{"compound": "(010)-oriented freestanding β-Ga2O3 (C2/m) film 10 cation layers thick", "system": "hkl for a 12.2 × 3.0 × 5.8 Å cell, ε_biax = +2%, bare", "method": "r2SCAN+rVV10", "remark": "not checked against measurements", "normal stress along the film's 5.93 Å in-plane cell edge for bulk material under identical strain (compression negative) [GPa]": 8.46, "in-plane σ_bulk perpendicular to the 5.93 Å cell edge at the same strain (σ > 0 in tension) [GPa]": 5.88, "absolute in-plane shear stress of the equally strained bulk along the 5.93 Å lattice vector [GPa]": 0.32, "surface stress σs parallel to the 5.93 Å side of the cell (+ tensile, − compressive) [N/m]": -1.62, "τ⊥ (surface stress normal to the 5.93 Å cell edge, tension positive) [N/m]": 1.82, "absolute shear surface stress along the 5.93 Å lattice vector [N/m]": 0.45}